Simulation summary

We ran r2SCAN on Nb<sub>2</sub>TaAuO<sub>8</sub> (#15) and found that its density is 6.92 g/cm³, its energy above competing phases is 111 meV/atom and its cohesive energy is 6.40 eV/atom.